* SnIn3Ag12 (No. 229): DFT (PBEsol) formation enthalpy 0.0 eV per atom
* Fe2TiSc (No. 123): PET-OMat-S (machine-learned potential) bulk modulus B 139 GPa
* Zr3S5Se (No. 146): GW (G0W0@r2SCAN) calculated bandgap 1.8 eV
* BiNa2Cs (No. 225), keeping the CsNa2Sb lattice: GW (G0W0@HSE06) calculated direct band gap 1.270 eV
* MnRb2CsO4 (No. 82): PBEsol+U maximum atom-resolved spin moment 1.879 μ_B
* tungsten pentoxide (No. 15), -3% (001) biaxial strain: r2SCAN+SOC average DOS within approximately ±0.4 eV of the Fermi level 0.309 states/eV per atom
* rock salt zinc selenide, under 2 GPa: DFT (PBEsol) average DOS within approximately ±0.2 eV of the Fermi level 0.341 states/eV per atom, average Fermi velocity 5.012 10⁵ m/s
* MnFeCo16 (C2/m): r2SCAN meta-GGA mean Mn-site bond distance (CN = 12) 2.547 Å